First-principles data

Q: What does MACE-MPA-0 (machine-learned potential) give for Sc3GaB5Al3N12 in P31m (remark: doubtful: the cell and its end members may not have kept one structure)?
A: The ΔE<sub>mix</sub> vs. P3m1 ScGa<sub>2</sub>AlN<sub>4</sub> and P3m1 ScB<sub>2</sub>AlN<sub>4</sub> is -5.738 meV atom⁻¹.